Calculated properties

Formula, Space group, experiment, Theory, Remark, Longitudinal wave speed c_L in a polycrystal [km/s], Aggregate shear-wave velocity V_S [km/s], Debye characteristic temperature from elastic data [K]
Li8Se3S, No. 221, -, PBEsol, -, 5.296, 3.267, 418.2
InGa3SbP3, No. 160, -, PBEsol+D3(BJ)-ATM, -, 5.068, 2.822, 330.2
diamond-cubic Ge, Fd-3m, "longitudinal speed of sound = 5.41 km/s, transverse speed of sound = 3.26 km/s, Debye temperature = 362 K (value at 0 K)", PW91, doubtful, 4.795, 2.863, 327.4
indium(III) antimonide, -, "longitudinal speed of sound = 3.59 km/s (293 K), transverse speed of sound = 1.91 km/s (293 K), Debye temperature = 202 K", PET-MAD-S 1.6 (machine-learned potential), -, 3.605, 1.951, 198.2
Al8As7P, No. 156, -, GFN1-xTB (tight binding), -, 5.352, 2.800, 334.8
In6Sb2AsP3, No. 157, -, SevenNet-0 (machine-learned potential), -, 3.430, 1.669, 179.4
palladium, -, "longitudinal speed of sound = 4540 m/s (fcc, 293 K), transverse speed of sound = 1900 m/s (fcc), Debye temperature = 274 K (fcc)", PBE, -, 4.436, 1.914, 259.0
zinc-blende silicon carbide, -, "longitudinal speed of sound = 11.2 km/s (cubic), Debye temperature = 1200 K (3C); SiC (P63mc): transverse speed of sound = 7.62 km/s (ceramic, pressureless sintered Regular Hexoloy, residual porosity, density 3.152 g/cm3, ultrasonic)", PBE, -, 12.07, 7.679, 1148
SnSiGeO6, No. 1, -, r²SCAN, -, 3.848, 2.228, 302.9
Si2TeS3, No. 5, -, PBE, -, 3.804, 2.310, 254.9
rock-salt yttrium antimonide, -, -, r²SCAN, -, 4.487, 2.631, 279.8
cubic calcium tin oxide, -, "CaSnO3 (orthorhombic, Pnma): longitudinal speed of sound = 6.97 km/s (polycrystal); CaSnO3 (perovskite structure, Pnma): transverse speed of sound = 3.87 km/s (polycrystal)", rigid-ion Morse (force field), -, 7.323, 4.209, 592.9
Ge3As4, No. 215, -, LDA, -, 4.341, 2.429, 284.2
CoPtNi, No. 107, -, PBEsol, -, 5.283, 2.833, 410.1
NaLi5MnCl8, No. 71, -, PBE, -, 4.482, 2.538, 311.9
In3GaSb4, No. 215, -, PET-OMat-S+D3(BJ) (machine-learned potential), -, 3.501, 1.827, 188.9
Sn2PbMg3Se6, No. 12, -, PBE, -, 4.081, 2.265, 257.2
Ru3TiAl2, P-3m1, -, PBEsol, -, 6.734, 3.681, 513.4
AuCu3-type YIn3, No. 221, -, PET-MAD-S 1.6 (machine-learned potential), -, 3.486, 1.911, 218.3
Sr4H3F5, P-43m, -, r²SCAN, -, 5.233, 2.955, 385.6
SnSi5GeC5, Pm, -, PET-MAD-S 1.6 (machine-learned potential), -, 8.840, 5.399, 761.7
zinc-blende germanium carbide, -, -, PBE, -, 7.989, 5.059, 719.5
rock-salt ScN, Fm-3m, Debye temperature = 721 K, PET-MAD-S 1.6 (machine-learned potential), -, 9.934, 6.263, 916.4
RuRhCo2, No. 123, -, PBE, -, 6.194, 3.517, 502.9